First-principles data

* alpha-Al2O3 (R-3c), (11-23) surface: r2SCAN+rVV10 E_surf 2.40 J m-2; vs lab value: Al2O3 (R-3c): mean surface energy = 1 J/m² (from equilibrium with liquid nickel, sessile drop)
* MgOs2O6 (Pbcn, no. 60): DFT-r2SCAN bulk modulus B0 169 GPa
* Ba2RuO6 (Cm, no. 8): DFT-r2SCAN V/N 15.1 Å^3/atom
* CoPd5 (P4/mmm, no. 123): DFT-r2SCAN D_calc 11.39 g/cm³, decomposition energy ΔEd (compound minus competing phases) 10 meV/atom, E_coh 4.22 eV atom⁻¹, electronic density of states at the Fermi level N(EF) 1.18 per eV per atom
* Hg15Ni13O28 (P-3, no. 147): DFT-r2SCAN modulus of elasticity in shear 26 GPa, E 73 GPa
* fluorite-type PtAl2: DFT-r2SCAN D_calc 8.04 g/cm³, decomposition energy ΔEd (compound minus competing phases) -30 meV/atom, E_coh 5.25 eV atom⁻¹, electronic density of states at the Fermi level N(EF) 0.38 per eV per atom; vs lab value: density = 7.963 g/cm³ (X-ray)
* BiMoSbSe5 (P1, no. 1): r2SCAN+rVV10 V/N 27.2 Å^3/atom
* Cs2KOsO6 (P-421m): DFT-r2SCAN V/N 18.7 Å^3/atom
* W5O2N6 (P6_3/mmc, no. 194): DFT-HSE06 calculated band-gap energy 0.09 eV
* FeBe3 (Pm-3m), no spin: DFT-r2SCAN calculated band-gap energy 0.00 eV
* Ca2SiO4 (Pbam, no. 55): a fit to the RPA's screening (on r2SCAN's bands) screening parameter μ 1.48 Å⁻¹
* HgThMoSe6 (P-62c): r2SCAN+rVV10 formation enthalpy -0.64 eV atom⁻¹
* Li6Tc3N6HF2 (P6_3/mmc, no. 194): DFT-HSE06 magnetic moment 0.00 μB per atom
* MgMnFeS3 (P3m1, no. 156): r2SCAN+rVV10 calculated band-gap energy 0.66 eV
* Pt2O3 (Ama2, no. 40): DFT-r2SCAN (remark: the magnetic order is undecided) largest local moment 0.37 μ_B, net magnetization 0.20 T, unsigned degree of spin polarisation at EF 58 %, E(lowest non-FM order) − E(FM) 0.1 meV per magnetic atom
* Sr2SmMgN3 (C2/m, no. 12): DFT-r2SCAN (remark: 4f moments left out) magnetic moment 0.00 μB per atom
* AgNiFeSnO5 (Cmc2_1, no. 36): r2SCAN+U magnetic moment 0.00 μB per atom
* SrLaFeTaO6 (Pc, no. 7): r2SCAN+U V/N 13.0 Å^3/atom
* Ag2HfO3 (P63): PET-MAD, harmonic, on a structure that the potential relaxed and DFT didn't MLIP-predicted lowest ω_opt(Γ) (< 0 if imaginary) 22 cm-1, highest Γ-point phonon frequency without LO-TO splitting (machine-learning potential) 721 cm-1, lowest cell-doubling zone-boundary phonon frequency (MLIP, imaginary modes shown as negative) 14 cm-1, MLIP minimum phonon frequency ω_min (negative if imaginary, otherwise 0) 0 cm-1, highest phonon wavenumber calculated with a machine-learning force field 721 cm-1, first moment of the normalised phonon DOS from a machine-learned potential 277 cm-1
* Hf2NbCrC4 (R-3m, no. 166), double counting: fixed, bands: r2scan, kelvin: 600: r2SCAN+DMFT at 600 K with a fixed double counting magnetic-ion character at the poorer band edge in DMFT, set to 0 if gapless or if a wide band determines the gap 0.00 %
* CsEu2F7 (C2/m, no. 12): DFT-HSE06 calculated smallest direct gap 5.09 eV
* NaRh2NbO6 (Pnma, no. 62): r2SCAN+rVV10 formation enthalpy -1.82 eV atom⁻¹
* Cu3Al2O6 (C2/m): r2SCAN+U D_calc 5.35 g/cm³
* ordered ZnSe0.5S0.5 (Pca2_1, no. 29): r2SCAN+rVV10 modulus of elasticity in shear 32 GPa, E 84 GPa